Computed values

[r2SCAN+rVV10] pristine tungsten (110) substrate, surface W atom (bonded to 10 W, and to O of the adsorbate; 0.1 Å above the adsorbate-free surface's top heavy atom; one of 2 alike) beside the adsorbed product of the step MoO2Cl2 → MoO2Cl* + Cl*, areal coverage of 0.88 per square nanometer (remark: the product may have lower forms): shortest bond length W-W = 2.69 Å, longest bond length W-W = 3.22 Å, bond length W-O (to the adsorbate) = 2.04 Å